Relaxed structures from a DFT study of S on Si's site at the 90° Shockley partial in Si (Fd-3m)

They can include metastable forms and reference structures, such as a clean host or a free molecule. Learned potentials proposed many of the starting structures, and made any amorphous part.

The defect in the dipole's cell (SSi575), relaxed in r2SCAN:
576
Lattice="18.8433 -18.9121 -0.0004 21.0148 18.9121 -0.0003 0 0 15.3992" pbc="T T T"
Si 16.46 -12.989 0.043
Si 23.085 -12.987 0.045
Si 18.675 -12.2 0.038
Si 25.257 -12.15 0.04
Si 11.932 -9.853 0.03
Si 18.642 -9.839 -0.001
Si 14.17 -9.05 -0.001
Si 9.705 -5.792 0.047
Si 30.737 3.379 0.049
Si 30.725 5.79 0.035
Si 32.954 6.66 0.044
Si 26.258 9.043 0.01
Si 21.784 9.853 -0.001
Si 28.494 9.85 0.033
Si 15.17 12.171 0.024
Si 21.754 12.213 0.034
Si 17.346 13 0.03
Si 23.97 12.998 0.046
Si 21.009 -16.15 0.096
Si 16.56 -15.348 0.08
Si 7.475 -6.661 0.052
Si 9.695 -3.374 0.069
Si 31.854 -2.944 0.056
Si 5.069 -2.749 0.105
Si 35.366 2.754 0.085
Si 8.645 2.899 0.13
Si 4.341 3.571 0.1
Si 17.253 15.35 0.076
Si 23.873 15.358 0.086
Si 19.428 16.161 0.083
Si 37.983 -0.39 0.151
Si 2.485 0.404 0.181
Si 35.742 0.404 0.189
Si 4.741 -0.392 0.255
Si 31.503 -0.662 0.356
Si 9.088 0.62 0.532
Si 11.357 0.63 1.427
Si 29.432 -0.534 1.524
Si 15.74 -0.396 1.697
Si 24.707 0.407 1.738
Si 13.147 -3.477 1.827
Si 19.902 -3.541 1.839
Si 26.502 -3.524 1.817
Si 28.718 -2.788 1.78
Si 15.447 -2.743 1.825
Si 22.141 -2.736 1.831
Si 22.429 -0.389 1.795
Si 18.001 0.396 1.764
Si 18.279 2.745 1.824
Si 24.955 2.753 1.843
Si 11.773 2.912 1.787
Si 27.258 3.442 1.824
Si 13.986 3.599 1.807
Si 20.514 3.552 1.839
Si 14.05 5.939 1.844
Si 15.294 -9.843 1.928
Si 21.955 -9.834 1.921
Si 28.521 -9.789 1.868
Si 17.526 -9.056 1.919
Si 24.152 -9.018 1.912
Si 30.737 -6.772 1.858
Si 17.56 -6.693 1.879
Si 24.186 -6.668 1.875
Si 13.083 -5.859 1.88
Si 19.794 -5.9 1.874
Si 26.392 -5.876 1.858
Si 27.344 5.839 1.905
Si 20.625 5.911 1.874
Si 16.256 6.706 1.868
Si 22.859 6.702 1.885
Si 9.685 6.806 1.863
Si 16.28 9.05 1.903
Si 22.896 9.065 1.92
Si 11.903 9.822 1.865
Si 25.129 9.845 1.932
Si 18.476 9.855 1.915
Si 17.698 -16.142 2.013
Si 19.894 -15.347 2.013
Si 13.092 -13.032 1.971
Si 19.79 -12.99 1.969
Si 15.318 -12.214 1.962
Si 21.988 -12.191 1.964
Si 10.813 -9.035 1.956
Si 10.826 -6.627 1.96
Si 32.921 -5.976 1.957
Si 6.319 -5.889 1.981
Si 32.866 -3.647 2.017
Si 6.246 -3.515 2.018
Si 35.002 -2.759 2.007
Si 8.466 -2.65 2.03
Si 31.959 2.62 1.984
Si 5.439 2.77 2.036
Si 34.175 3.508 1.999
Si 7.566 3.664 2.042
Si 7.508 5.996 1.97
Si 29.597 6.613 1.952
Si 29.609 9.023 1.958
Si 18.442 12.208 1.952
Si 25.107 12.217 1.966
Si 20.64 13.004 1.964
Si 20.539 15.36 2.005
Si 22.736 16.152 2.017
Si 1.417 -0.399 2.1
Si 34.707 -0.405 2.136
Si 39.025 0.41 2.088
Si 32.446 0.295 2.244
Si 5.806 0.422 2.206
Si 8.086 -0.311 2.391
Si 12.372 -0.305 3.422
Si 14.665 0.406 3.597
Si 29.636 -3.735 3.719
Si 25.434 -2.754 3.75
Si 12.024 -2.648 3.743
Si 19.071 -0.401 3.697
Si 21.323 0.411 3.709
S 27.715 0.373 3.708
Si 14.993 2.75 3.724
Si 10.772 3.762 3.738
Si 18.639 -9.842 3.848
Si 25.226 -9.82 3.841
Si 14.161 -9.062 3.848
Si 20.854 -9.047 3.841
Si 27.42 -9.042 3.795
Si 14.193 -6.677 3.81
Si 20.885 -6.688 3.803
Si 27.424 -6.721 3.779
Si 29.638 -6.04 3.774
Si 16.448 -5.908 3.799
Si 23.101 -5.884 3.796
Si 16.547 -3.543 3.756
Si 23.197 -3.525 3.764
Si 18.809 -2.754 3.758
Si 25.56 -0.387 3.763
Si 28.318 2.688 3.805
Si 21.594 2.762 3.764
Si 17.215 3.54 3.752
Si 23.852 3.554 3.772
Si 17.32 5.897 3.789
Si 23.962 5.915 3.808
Si 10.778 6.067 3.776
Si 12.996 6.745 3.774
Si 19.534 6.701 3.802
Si 26.219 6.672 3.819
Si 13.001 9.066 3.79
Si 19.569 9.059 3.836
Si 15.199 9.837 3.833
Si 21.784 9.852 3.849
Si 21.008 -16.152 3.947
Si 16.554 -15.352 3.93
Si 16.456 -12.993 3.892
Si 23.084 -12.99 3.895
Si 18.671 -12.203 3.888
Si 25.255 -12.154 3.889
Si 11.919 -9.871 3.879
Si 7.475 -6.66 3.9
Si 9.706 -5.792 3.896
Si 9.696 -3.374 3.918
Si 31.742 -2.834 3.918
Si 35.359 2.749 3.936
Si 30.719 3.304 3.897
Si 30.692 5.753 3.886
Si 32.936 6.632 3.891
Si 26.254 9.054 3.853
Si 28.494 9.851 3.881
Si 15.17 12.17 3.874
Si 21.754 12.212 3.884
Si 17.344 13.002 3.881
Si 23.97 12.997 3.895
Si 17.249 15.353 3.925
Si 23.873 15.358 3.936
Si 19.425 16.161 3.937
Si 5.07 -2.749 3.956
Si 37.96 -0.393 4.023
Si 2.484 0.403 4.035
Si 8.646 2.899 3.98
Si 4.34 3.569 3.95
Si 31.178 -0.537 4.104
Si 4.741 -0.392 4.106
Si 35.708 0.398 4.07
Si 9.092 0.62 4.381
Si 28.974 -0.526 5.335
Si 11.36 0.63 5.277
Si 15.738 -0.397 5.548
Si 28.613 -2.859 5.605
Si 17.999 0.394 5.618
Si 11.774 2.912 5.637
Si 28.52 -9.79 5.716
Si 30.736 -6.778 5.702
Si 17.555 -6.697 5.729
Si 24.16 -6.693 5.727
Si 13.083 -5.859 5.73
Si 19.787 -5.905 5.724
Si 26.366 -5.927 5.704
Si 26.419 -3.589 5.69
Si 13.147 -3.477 5.676
Si 19.89 -3.546 5.69
Si 15.447 -2.744 5.675
Si 22.125 -2.74 5.689
Si 22.332 -0.387 5.659
Si 24.556 0.438 5.683
Si 18.277 2.743 5.674
Si 24.925 2.772 5.712
Si 27.225 3.496 5.742
Si 13.988 3.599 5.657
Si 20.511 3.552 5.693
Si 14.051 5.938 5.694
Si 20.625 5.911 5.724
Si 27.326 5.876 5.746
Si 16.257 6.704 5.718
Si 22.857 6.704 5.738
Si 9.685 6.805 5.712
Si 11.903 9.817 5.713
Si 13.082 -13.034 5.822
Si 19.786 -12.995 5.819
Si 15.311 -12.219 5.81
Si 21.983 -12.198 5.814
Si 15.289 -9.848 5.777
Si 21.946 -9.844 5.771
Si 17.522 -9.06 5.768
Si 10.812 -9.035 5.805
Si 24.141 -9.036 5.762
Si 10.826 -6.628 5.808
Si 32.907 -5.951 5.786
Si 6.32 -5.889 5.83
Si 32.838 -3.61 5.831
Si 34.983 -2.757 5.85
Si 34.167 3.505 5.846
Si 7.508 5.996 5.819
Si 29.592 6.613 5.805
Si 16.28 9.048 5.752
Si 29.609 9.023 5.805
Si 22.896 9.066 5.77
Si 25.129 9.846 5.782
Si 18.476 9.855 5.765
Si 18.442 12.209 5.801
Si 25.108 12.217 5.815
Si 20.64 13.003 5.814
Si 17.694 -16.145 5.862
Si 19.891 -15.35 5.863
Si 6.249 -3.516 5.867
Si 8.469 -2.65 5.879
Si 39.023 0.408 5.943
Si 31.942 2.626 5.859
Si 5.44 2.77 5.885
Si 7.567 3.664 5.892
Si 20.537 15.359 5.855
Si 22.735 16.151 5.868
Si 1.416 -0.4 5.954
Si 34.568 -0.419 5.973
Si 32.239 0.263 6.055
Si 5.81 0.422 6.054
Si 8.089 -0.311 6.24
Si 12.373 -0.305 7.274
Si 27.955 0.34 7.326
Si 25.69 -0.392 7.528
Si 14.667 0.405 7.45
Si 27.423 -9.045 7.646
Si 27.425 -6.725 7.631
Si 29.637 -6.027 7.605
Si 16.449 -5.906 7.65
Si 23.092 -5.89 7.648
Si 29.639 -3.714 7.558
Si 16.547 -3.542 7.608
Si 23.188 -3.534 7.619
Si 18.807 -2.753 7.614
Si 25.404 -2.74 7.602
Si 12.026 -2.648 7.594
Si 19.052 -0.4 7.564
Si 21.292 0.415 7.591
Si 14.993 2.75 7.575
Si 28.376 2.665 7.633
Si 21.585 2.765 7.623
Si 17.215 3.537 7.603
Si 23.841 3.564 7.644
Si 10.772 3.762 7.587
Si 17.322 5.893 7.637
Si 10.778 6.067 7.625
Si 12.997 6.745 7.624
Si 13 9.066 7.639
Si 16.451 -12.995 7.741
Si 23.084 -12.99 7.744
Si 18.667 -12.206 7.736
Si 25.256 -12.155 7.738
Si 11.927 -9.857 7.729
Si 18.635 -9.846 7.698
Si 25.226 -9.821 7.691
Si 14.166 -9.054 7.698
Si 20.85 -9.052 7.691
Si 7.476 -6.66 7.749
Si 14.195 -6.672 7.66
Si 20.879 -6.693 7.655
Si 9.707 -5.792 7.746
Si 30.713 5.785 7.742
Si 23.958 5.923 7.666
Si 19.535 6.7 7.653
Si 26.215 6.681 7.679
Si 32.945 6.655 7.742
Si 19.57 9.058 7.685
Si 26.252 9.06 7.706
Si 15.194 9.847 7.674
Si 21.785 9.851 7.699
Si 28.495 9.851 7.731
Si 15.161 12.185 7.707
Si 21.756 12.211 7.733
Si 17.339 13.005 7.727
Si 23.972 12.997 7.745
Si 21.009 -16.152 7.795
Si 16.547 -15.355 7.777
Si 9.697 -3.374 7.767
Si 31.775 -2.877 7.789
Si 5.072 -2.749 7.804
Si 35.348 2.749 7.782
Si 8.647 2.899 7.829
Si 30.72 3.369 7.751
Si 4.341 3.569 7.799
Si 17.238 15.357 7.77
Si 23.877 15.357 7.784
Si 19.416 16.162 7.781
Si 37.92 -0.395 7.853
Si 2.492 0.403 7.881
Si 35.644 0.389 7.889
Si 4.746 -0.393 7.955
Si 31.297 -0.6 8.128
Si 9.093 0.621 8.231
Si 29.053 -0.611 9.125
Si 11.36 0.63 9.127
Si 15.735 -0.396 9.407
Si 30.732 -6.768 9.546
Si 26.432 -3.582 9.523
Si 13.148 -3.475 9.528
Si 19.895 -3.543 9.543
Si 28.646 -2.893 9.478
Si 15.447 -2.742 9.528
Si 22.129 -2.735 9.542
Si 22.391 -0.385 9.498
Si 17.993 0.396 9.485
Si 24.644 0.413 9.471
Si 18.275 2.745 9.53
Si 11.773 2.913 9.487
Si 13.987 3.599 9.508
Si 14.05 5.938 9.544
Si 15.293 -9.842 9.628
Si 21.946 -9.844 9.62
Si 28.52 -9.792 9.568
Si 17.525 -9.057 9.618
Si 24.142 -9.036 9.612
Si 17.557 -6.694 9.58
Si 24.164 -6.692 9.576
Si 32.916 -5.978 9.644
Si 13.085 -5.856 9.581
Si 19.79 -5.902 9.576
Si 26.369 -5.92 9.552
Si 24.959 2.757 9.55
Si 27.26 3.493 9.56
Si 20.508 3.554 9.552
Si 20.624 5.912 9.578
Si 27.333 5.869 9.597
Si 16.257 6.704 9.562
Si 22.856 6.707 9.595
Si 9.686 6.803 9.563
Si 16.281 9.048 9.591
Si 22.895 9.068 9.623
Si 11.9 9.824 9.558
Si 25.128 9.848 9.636
Si 18.477 9.854 9.612
Si 18.443 12.208 9.645
Si 17.693 -16.144 9.708
Si 19.891 -15.35 9.71
Si 13.09 -13.022 9.672
Si 19.786 -12.994 9.667
Si 15.317 -12.213 9.661
Si 21.983 -12.198 9.663
Si 10.814 -9.029 9.656
Si 10.827 -6.624 9.659
Si 6.321 -5.889 9.68
Si 32.857 -3.647 9.702
Si 6.249 -3.516 9.716
Si 34.988 -2.759 9.707
Si 8.469 -2.65 9.728
Si 31.954 2.654 9.707
Si 5.44 2.769 9.735
Si 34.178 3.518 9.699
Si 7.567 3.664 9.741
Si 7.508 5.996 9.67
Si 29.595 6.625 9.657
Si 29.61 9.03 9.657
Si 25.108 12.218 9.666
Si 20.641 13.003 9.66
Si 20.54 15.359 9.697
Si 22.737 16.15 9.712
Si 1.412 -0.401 9.788
Si 39.015 0.407 9.767
Si 34.61 -0.414 9.857
Si 5.812 0.422 9.903
Si 32.319 0.309 10.005
Si 8.09 -0.311 10.09
Si 12.37 -0.304 11.126
Si 28.063 0.314 11.152
Si 25.767 -0.391 11.344
Si 14.662 0.407 11.305
Si 29.654 -3.737 11.429
Si 25.433 -2.734 11.445
Si 12.024 -2.647 11.444
Si 19.083 -0.399 11.413
Si 21.34 0.409 11.434
Si 14.991 2.752 11.427
Si 10.771 3.762 11.438
Si 18.64 -9.841 11.548
Si 25.227 -9.82 11.541
Si 14.17 -9.05 11.549
Si 20.855 -9.047 11.541
Si 27.422 -9.042 11.496
Si 14.198 -6.669 11.51
Si 20.887 -6.688 11.504
Si 27.427 -6.722 11.481
Si 29.645 -6.042 11.468
Si 16.453 -5.902 11.501
Si 23.102 -5.883 11.497
Si 16.551 -3.539 11.46
Si 23.209 -3.527 11.464
Si 18.813 -2.75 11.465
Si 28.401 2.656 11.46
Si 21.603 2.761 11.469
Si 17.211 3.543 11.455
Si 23.864 3.551 11.481
Si 17.318 5.9 11.489
Si 23.968 5.913 11.512
Si 10.777 6.068 11.477
Si 12.994 6.748 11.471
Si 19.533 6.702 11.505
Si 26.222 6.679 11.526
Si 12.998 9.07 11.486
Si 19.568 9.06 11.536
Si 15.202 9.826 11.521
Si 21.008 -16.152 11.643
Si 16.558 -15.348 11.627
Si 16.458 -12.989 11.591
Si 23.083 -12.99 11.594
Si 18.673 -12.201 11.587
Si 25.255 -12.154 11.588
Si 11.931 -9.851 11.58
Si 7.476 -6.658 11.6
Si 9.706 -5.79 11.597
Si 9.696 -3.373 11.618
Si 31.79 -2.892 11.645
Si 35.363 2.757 11.633
Si 30.733 3.38 11.603
Si 4.34 3.569 11.648
Si 30.721 5.794 11.591
Si 32.951 6.663 11.593
Si 26.255 9.058 11.557
Si 21.784 9.854 11.551
Si 28.495 9.856 11.582
Si 15.178 12.154 11.553
Si 21.754 12.213 11.583
Si 17.347 12.998 11.575
Si 23.971 12.996 11.596
Si 17.258 15.351 11.616
Si 23.874 15.356 11.634
Si 19.431 16.16 11.627
Si 5.07 -2.75 11.653
Si 37.966 -0.393 11.701
Si 2.486 0.403 11.721
Si 35.716 0.403 11.74
Si 8.645 2.9 11.68
Si 4.742 -0.393 11.799
Si 31.341 -0.612 12.017
Si 9.089 0.621 12.082
Si 29.093 -0.599 13.019
Si 11.355 0.631 12.979
Si 28.672 -2.883 13.34
Si 15.743 -0.396 13.253
Si 22.45 -0.384 13.345
Si 18.006 0.396 13.326
Si 24.73 0.402 13.319
Si 11.772 2.913 13.338
Si 28.52 -9.788 13.42
Si 30.74 -6.776 13.406
Si 17.563 -6.69 13.43
Si 24.173 -6.685 13.425
Si 13.085 -5.855 13.431
Si 19.797 -5.897 13.425
Si 26.378 -5.911 13.404
Si 26.455 -3.572 13.374
Si 13.148 -3.474 13.378
Si 19.909 -3.538 13.391
Si 15.448 -2.741 13.377
Si 22.148 -2.731 13.388
Si 18.279 2.746 13.376
Si 24.983 2.751 13.393
Si 27.281 3.479 13.397
Si 13.985 3.602 13.358
Si 20.515 3.552 13.394
Si 14.048 5.942 13.394
Si 20.627 5.911 13.426
Si 27.342 5.857 13.44
Si 16.254 6.707 13.418
Si 22.86 6.702 13.439
Si 9.684 6.807 13.414
Si 11.903 9.819 13.413
Si 13.098 -13.016 13.521
Si 19.789 -12.991 13.518
Si 15.324 -12.208 13.511
Si 21.986 -12.195 13.513
Si 15.298 -9.838 13.478
Si 21.951 -9.84 13.471
Si 17.529 -9.053 13.469
Si 10.816 -9.028 13.507
Si 24.146 -9.03 13.462
Si 10.828 -6.623 13.51
Si 32.934 -6.01 13.481
Si 6.319 -5.889 13.531
Si 32.901 -3.691 13.526
Si 35.014 -2.766 13.548
Si 34.19 3.526 13.55
Si 7.507 5.997 13.52
Si 29.599 6.628 13.506
Si 29.611 9.031 13.507
Si 16.279 9.051 13.451
Si 22.896 9.064 13.472
Si 25.131 9.841 13.488
Si 18.476 9.855 13.464
Si 18.443 12.208 13.499
Si 25.108 12.214 13.519
Si 20.641 13.004 13.512
Si 17.699 -16.142 13.56
Si 19.895 -15.348 13.561
Si 6.246 -3.516 13.567
Si 8.466 -2.65 13.579
Si 1.426 -0.399 13.641
Si 39.039 0.412 13.621
Si 31.973 2.659 13.554
Si 5.438 2.77 13.585
Si 7.565 3.664 13.592
Si 20.54 15.359 13.551
Si 22.737 16.151 13.564
Si 34.68 -0.413 13.683
Si 32.425 0.325 13.822
Si 5.804 0.422 13.753
Si 8.084 -0.312 13.939
Si 12.37 -0.304 14.973
Si 28.183 0.285 15.107
Si 14.662 0.407 15.148
Si 25.852 -0.396 15.217
Si 27.424 -9.031 15.349
Si 27.435 -6.708 15.335
Si 29.653 -6.024 15.322
Si 16.454 -5.902 15.349
Si 23.108 -5.878 15.347
Si 29.685 -3.714 15.289
Si 16.553 -3.539 15.307
Si 23.221 -3.521 15.313
Si 18.816 -2.75 15.309
Si 25.447 -2.727 15.295
Si 12.023 -2.648 15.294
Si 19.092 -0.4 15.255
Si 21.355 0.407 15.266
Si 28.418 2.64 15.302
Si 14.991 2.752 15.274
Si 21.605 2.759 15.314
Si 17.213 3.542 15.302
Si 23.865 3.547 15.314
Si 10.77 3.762 15.288
Si 17.319 5.898 15.338
Si 10.777 6.068 15.326
Si 12.995 6.748 15.324
Si 12.999 9.069 15.341
Si 25.23 -9.815 15.392
Si 20.857 -9.044 15.391
Si 14.199 -6.669 15.36
Si 20.892 -6.685 15.354
Si 23.968 5.908 15.359
Si 19.534 6.702 15.352
Si 26.229 6.656 15.375
Si 19.569 9.06 15.385
Si 15.198 9.838 15.382
